First-principles data

TlInSb4 in P6/mmm, neutral indium-on-thallium antisite defect (In_Tl), periodic cell with 36 atoms by DFT-PBEsol (remark: doubtful) => electronic density of states near the Fermi level (within about 0.4 eV) 0.472 states/eV per atom
Sc4PdGa3 in Pmm2 by optB88-vdW => electronic density of states near the Fermi level (within about 0.4 eV) 0.808 states/eV per atom
Nb3Mo9S6AsSe17 in P31m by HISS => electronic density of states near the Fermi level (within about 0.4 eV) 0.252 states/eV per atom
Rh2Pt in P-3m1 by optB88-vdW => electronic density of states near the Fermi level (within about 0.4 eV) 1.553 states/eV per atom
Ti3WZn2 in P4/mmm by vdW-DF2 => electronic density of states near the Fermi level (within about 0.4 eV) 0.908 states/eV per atom
BaZn2Bi2 in I4/mmm, phosphorus atom occupying a bismuth lattice site (P_Bi), 10% P doping by DFT-r2SCAN => electronic density of states near the Fermi level (within about 0.4 eV) 0.245 states/eV per atom
Zr3IrRhAuZn3 in P3, cadmium atom occupying a zinc lattice site (Cd_Zn), 1-in-9 replacement by rVV10 => electronic density of states near the Fermi level (within about 0.4 eV) 0.614 states/eV per atom
Ru2RhAl3 in P4/mmm, neutral Ru vacancy, 24-atom cell by DFT-PBEsol => electronic density of states near the Fermi level (within about 0.4 eV) 0.508 states/eV per atom
Hf4NO in P21/c by DFT-PBEsol => electronic density of states near the Fermi level (within about 0.4 eV) 0.464 states/eV per atom, Voigt–Reuss–Hill shear modulus 116.5 GPa, Young's modulus E in the Hill approximation 289.8 GPa, Poisson's ratio (Hill) 0.244, aggregate compressional wave velocity V_P 5.000 km/s, aggregate shear-wave velocity V_S 2.909 km/s
Ag3GaTe4 in I-42m, selenium atom occupying a tellurium lattice site (Se_Te), 1-in-16 replacement by DFT-PBEsol => electronic density of states near the Fermi level (within about 0.4 eV) 0.552 states/eV per atom
Ag3Cu4 in I4mm, zinc atom occupying a copper lattice site (Zn_Cu) (site 2 of 4), 5% Zn doping by DFT-PBEsol => electronic density of states near the Fermi level (within about 0.4 eV) 0.283 states/eV per atom
Ta2ReS5Se in Cm by OFR2 => electronic density of states near the Fermi level (within about 0.4 eV) 0.411 states/eV per atom
Pd3Au4Bi in I4/mmm, Pt substituting for Pd (next to 8 Au and 4 Pd), 1 in 15 by DFT-HSE06 => electronic density of states near the Fermi level (within about 0.4 eV) 0.315 states/eV per atom
DyPd2Sn in Fm-3m by BEEF-vdW => electronic density of states near the Fermi level (within about 0.4 eV) 1.557 states/eV per atom, degree of spin polarisation around E_F -68.40 %, largest on-site spin moment 4.588 Bohr magnetons; vs observed: ordered moment 6.7 μB (L2_1 (Heusler), for Dy)
ZnC in P-3m1 by rVV10 (remark: doubtful) => electronic density of states near the Fermi level (within about 0.4 eV) 0.203 states/eV per atom
Heusler Co2MnGa, tungsten atom occupying a gallium lattice site (W_Ga), 1-in-8 replacement by DFT-r2SCAN => electronic density of states near the Fermi level (within about 0.4 eV) 0.660 states/eV per atom, degree of spin polarisation around E_F 12.48 %, total spin magnetic moment of the cell 37.02 Bohr magnetons, largest on-site spin moment 3.240 Bohr magnetons
TaWS2Se2 in P3m1, neutral S-on-Se antisite (next to 3 W), 24-atom cell by MS-B86bl => electronic density of states near the Fermi level (within about 0.4 eV) 0.348 states/eV per atom
Ti3WAl2C2 in P3m1, zirconium atom occupying a titanium lattice site (Zr_Ti) (site 2 of 3), 1-in-12 replacement by DFT-r2SCAN => electronic density of states near the Fermi level (within about 0.4 eV) 0.371 states/eV per atom
Ti3Ta2NbRu6 in P4mm, neutral vacant titanium site (Va_Ti) (site 1 of 3), periodic cell with 24 atoms by DFT-r2SCAN => electronic density of states near the Fermi level (within about 0.4 eV) 0.540 states/eV per atom
Sr2IrN2 in I4/mmm by r2SCAN+SOC => electronic density of states near the Fermi level (within about 0.4 eV) 0.546 states/eV per atom
Hf4TaNb3N8 in Pm, Zr substituting for Hf (site 3 of 4), 1 in 8 by SG4 => electronic density of states near the Fermi level (within about 0.4 eV) 0.277 states/eV per atom
Y2Sb in I4/mmm, Ge substituting for Sb, 1 in 10 by r2SCAN+D3(BJ)-ATM+SOC => electronic density of states near the Fermi level (within about 0.4 eV) 1.006 states/eV per atom
Sc2IrPd3Si4 in C222, indium atom occupying a palladium lattice site (In_Pd) (4-fold site), 1-in-9 replacement by rev-vdW-DF2 => electronic density of states near the Fermi level (within about 0.4 eV) 0.447 states/eV per atom
MoPt3 in P63/mmc by DFT-PBEsol => electronic density of states near the Fermi level (within about 0.4 eV) 0.811 states/eV per atom